Formula, Space group, Case, Functional, Remark, A_dip(¹⁸¹Ta) (A∥ = A_iso + 2A_dip) [MHz]
ferroelectric orthorhombic HfO2, -, "C_O–Ta_Hf center, charge 0, spin 1/2, on the O site with 3 Hf at a mean 2.10 Å, about C1 symmetry, nucleus: Ta with 1 C at 1.96 Å and 6 O at 2.04 to 2.25 Å, part of the defect, 1.96 Å from the atom with the most spin", DD-PBE0 on HSE06 geometries, "transition-metal guests' couplings missed their lab check; this charge is never the stable one; the electron may be partly the host's own; the orbital term is left out, and may be large; the isotropic part lacks core polarization", -12.5
ordered Hf0.5Zr0.5O2, No. 7, "C_O–Ta_Hf center, polar orthorhombic phase, Hf and Zr in alternate (001) planes, charge 0, spin 1/2, on the O site with 2 Hf and 1 Zr at a mean 2.11 Å, about C1 symmetry, nucleus: Ta with 1 C at 1.97 Å and 6 O at 2.04 to 2.26 Å, part of the defect, 1.97 Å from the atom with the most spin", DD-PBE0 on HSE06 geometries, "transition-metal guests' couplings missed their lab check; this charge is never the stable one; the orbital term is left out, and may be large; the isotropic part lacks core polarization", -11.2
α-Al2O3, -, "Ta_Al defect, charge +1, spin 1/2, about C1 symmetry, nucleus: Ta with 6 O at 1.91 to 2.09 Å, part of the defect and with the most spin", r²SCAN on HSE06 geometries, "transition-metal guests' couplings missed their lab check; the orbital term is left out, and may be large; the isotropic part lacks core polarization; in a test radical the isotropic part was over 25% off the all-electron value", -76.1
4H-SiC, -, "Ta_i defect, 4H polytype, charge +2, spin 1/2, about Cs symmetry, nucleus: Ta with 6 C at 2.03 to 2.50 Å and 5 Si at 2.26 to 2.51 Å, part of the defect and with the most spin", DD-PBE0 on HSE06 geometries, "transition-metal guests' couplings missed their lab check; the orbital term is left out, and may be large; the isotropic part lacks core polarization", -34.0